Task: estimate the r2SCAN+rVV10 result for iridium(111) on corundum-structured alumina(112̄0) (remark: this method failed a lab check: a work of adhesion's change between two substrates).
Answer: work of separation W_sep 1.38 J m-2, adhesion work (no more than twice the surface energy of the metal) 1.38 J m-2 and contact angle 122 degrees

Q: What does HSE06 + SOC give for the indium arsenide/gallium antimonide heterojunction grown on Al₀.₁₂₅Ga₀.₈₇₅Sb(110)?
A: The conduction band discontinuity ΔEc (positive if higher in GaSb) is 0.925 eV, the valence band discontinuity ΔEv (positive if higher in InAs) is -0.588 eV, the calculated Eg(InAs) is 0.242 eV and the calculated Eg(GaSb) is 0.578 eV.
Experiment gives the interface of GaSb with InAs a conduction band offset of 0.88 eV (in size) and a valence band offset of 0.51 eV (in size).

Task: estimate the r2SCAN+rVV10 result for Fm-3m Rh(111) on Fm-3m Au(111).
Answer: work of separation W_sep 3.00 J m-2, minimum interfacial distance 2.65 Å and contact potential difference V_CPD 0.07 eV

Task: estimate the r2SCAN+rVV10 result for the Fd3̄m lutetium stannate (110)/Fm3̄m zirconia(110) interface.
Answer: work of separation W_sep 2.02 J m-2, minimum interfacial distance 2.05 Å and interface dipole 0.36 eV

Task: estimate the r2SCAN+rVV10 with HSE06 band edges result for Fm-3m ScB12(111) on P63/mmc MoSe2(0001) (remark: this method failed a lab check: a barrier's change between two metals on one substrate).
Answer: barrier height ΦBn 0.67 eV and barrier height ΦBp 0.74 eV

Q: What does r2SCAN with HSE06 band edges give for cadmium sulfide (101̄0) covered by zirconium monosilicide (remark: this method failed a lab check: a barrier's change between two contacts on one III–V crystal; this method failed a lab check: a barrier's change between two nitrides or other such compounds on Si or Ge)?
A: The barrier height ΦBn is -0.18 eV and the barrier height ΦBp is 2.34 eV.

Task: estimate the r2SCAN with HSE06 band edges result for 3C-SiC(001) covered by PtSn₂ (remark: this method failed its lab check).
Answer: barrier height ΦBn 0.46 eV and barrier height ΦBp 1.76 eV

Task: estimate the DFT (r2SCAN) result for amorphous B0.8Zn0.2O1.4 on GaN (remark: a learned potential made the glass).
Answer: mass density of the insulator 2.233 g/cm3 and ion-clamped dielectric constant of the insulator 2.214

Q: What does DFT (r2SCAN) give for In₃Pt on a silica substrate (remark: a learned potential made the glass)?
A: The gate electrode EWF is 3.995 eV, the work function of the metal surface exposed by separating the interface is 4.019 eV and the rigid work of separation is 0.073 J m-2.

Q: What does r2SCAN+rVV10 give for the P2₁/m zirconium tritelluride (001)/P3̄m1 neodymium oxyselenide (011̄1) interface?
A: The minimum interfacial distance is 3.43 Å and the interface dipole is -0.10 eV.

Task: estimate the r2SCAN+rVV10 with HSE06 band edges result for 1L-molybdenum diselenide/1L-germanium monohydride (remark: this method failed a lab check: barrier for holes).
Answer: valence band discontinuity ΔEv (positive if higher in GeH) 0.502 eV

Q: What does r2SCAN+rVV10 give for the P3̄m1 titanium ditelluride (0001)/P3₁21 tellurium(101̄0) interface (remark: this method failed a lab check: work of separation)?
A: The work of separation W_sep is 0.25 J m-2.

Q: What does r2SCAN+rVV10 with HSE06 band edges give for Pnma PtSi(100) on P212121 KAs(001) (remark: this method failed a lab check: a barrier's change between two metals on one substrate)?
A: The barrier height ΦBn is 0.97 eV and the barrier height ΦBp is 0.37 eV.

Task: estimate the DFT (r2SCAN) result for VSb2 on SiGe(001).
Answer: interfacial energy 0.75 J m-2

Q: What does HSE06 + SOC give for the germanium/GaAs₀.₉₃₇₅P₀.₀₆₂₅ heterojunction grown on GaAs(110)?
A: The valence band discontinuity ΔEv (positive if higher in Ge) is 0.603 eV, the calculated Eg(Ge) is 0.711 eV and the calculated Eg(GaAs₀.₉₃₇₅P₀.₀₆₂₅) is 1.349 eV.

Task: estimate the r2SCAN with HSE06 band edges result for Ga₂AsP(001) covered by yttrium (remark: this method failed a lab check: a barrier's change between two contacts on one III–V crystal; this method failed a lab check: a barrier's change between two nitrides or other such compounds on Si or Ge).
Answer: barrier height ΦBn 0.57 eV and barrier height ΦBp 1.23 eV